Q: What does r2SCAN with independent particles and HSE06's gap, at long wavelengths give for rhombohedral Ba3Lu4O9 (R32)?
A: The static birefringence Δn (IPA) is 0.036 and the independent-particle refractive index in the long-wavelength limit is 1.96.

Task: estimate the HSE06 hybrid DFT result for tetragonal ordered CdTe0.5S0.5 (I-42d) (temperature: 300).
Answer: largest principal value of the lattice thermal conductivity tensor at 300 K (HSE06, phonon BTE) 5.37 W m⁻¹ K⁻¹, mean phonon thermal conductivity κ_ph at 300 K for isotopically pure material (Boltzmann transport, HSE06) 5.45 W m⁻¹ K⁻¹, relative weight of the four-phonon channel in the scattering of phonons that carry heat, from HSE06-based Boltzmann transport at 300 K 19.9 %, mean free path above which phonons carry half of the heat at 300 K (Boltzmann transport, HSE06) 177.8 nm, HSE06 lattice thermal conductivity in the a direction at 300 K from the phonon BTE 5.37 W m⁻¹ K⁻¹ and b-axis lattice thermal conductivity at 300 K (HSE06, phonon BTE) 5.37 W m⁻¹ K⁻¹

Q: What does r2SCAN meta-GGA give for tetragonal CsNaBi (I4/mmm)?
A: The volume is 44.4 Å3/atom.

Q: What does r2SCAN+rVV10 give for monoclinic RbTiO(NO3)3 (P21)?
A: The shear modulus is 8 GPa and the elastic modulus (E) is 20 GPa.

Task: estimate the HSE06 hybrid DFT result for tetragonal TlAl3As4 (I-42m).
Answer: calculated band gap E_g 1.64 eV

Q: What does a model fitted to full electron-phonon transport (PBEsol, on bands fitted to HSE06's) give for orthorhombic copper aluminum sulfide (Pmc21) (carriers: electrons)?
A: The highest direction-averaged electron power factor (PF), modelled by a fit to full matrix elements is 8.5 μW/(cm K²).

Task: estimate the r2SCAN+D4 result for monoclinic YCBr (C2/m).
Answer: enthalpy of formation -1.24 eV/atom

Task: estimate the r2SCAN meta-GGA result for rhombohedral BiCuTeSe (R3m).
Answer: crystallographic density D_x 7.14 g/cm³ and energy relative to competing phases 49 meV atom⁻¹

Task: estimate the r2SCAN meta-GGA result for tetragonal Be2NiSiSe4 (I-4).
Answer: crystallographic density D_x 4.77 g/cm³, energy relative to competing phases 247 meV atom⁻¹ and E_coh 3.84 eV/atom

Q: What does DFT (PBEsol) give for monoclinic silicon dioxide (C2/c)?
A: The crystallographic density D_x is 2.74 g/cm³ and the energy relative to competing phases is 30 meV atom⁻¹.
When SiO2 (low-tridymite) is measured, the density is 2.26 g/cm³ (298 K).

Task: estimate the r2SCAN+D4 result for SiTeO4 (P21/m).
Answer: enthalpy of formation -2.02 eV/atom

Q: What does AMSET without the carriers' screening of phonons (r2SCAN's bands fitted to HSE06's, with spin-orbit coupling) give for orthorhombic SiAsTe (Pnna) (temperature: 600, bands: hse06, carriers: electrons, doping: 19)?
A: The μ_e (AMSET, 600 K) is 27 cm²/Vs, the AMSET electron mobility along the second-best axis at 600 K is 36 cm²/Vs, the polar optical phonon (POP) fraction of intrinsic electron scattering at 600 K is 87 %, the electron POP scattering rate at 600 K (undoped crystal) is 85.2 per ps, the AMSET carrier mobility at an n-type doping level of 10¹⁹ cm⁻³ and T = 600 K is 22 cm²/Vs and the electrical conductivity σ calculated with AMSET for 10¹⁹ cm⁻³ electron doping at 600 K is 35 S/cm.